crystal  symmetry  system  theory  remark  result
amorphous InGaZnO4 of low density (5.53 g/cm³)  -  Ga atom (bonded to 4 O; 3.72 Å from the defect) at an O vacancy with one H 2.7 Å away (charge -1; as H on metal; the missing O was bonded to 1 Ga and 2 Zn; the metals nearest to the vacant site are Ga at 1.4 Å, Zn at 1.8 Å, Ga at 2.9 Å, Zn at 3.4 Å and Ga at 3.7 Å)  LAK on r²SCAN geometries  such values missed their lab check; a learned potential made the glass; metals trap two of the electrons, and in HSE06 such forms are almost never as stable as charge +1  C_Q (e²qQ/h) of ⁷¹Ga -13.8 MHz
α-Al2O3  R-3c, rhombohedral  C substitutional on O neighboring a C substitutional on Al, charge 0, spin 1/2, about C1 symmetry, nucleus: O with 1 C at 1.36 Å and 3 Al at 1.93 to 2.23 Å, 2.36 Å from the atom with the most spin  r²SCAN on HSE06 geometries  -  ¹⁷O nuclear quadrupole coupling e²Qq/h -8.69 MHz; net unpaired spin inside the atomic Voronoi polyhedron 0.023 electrons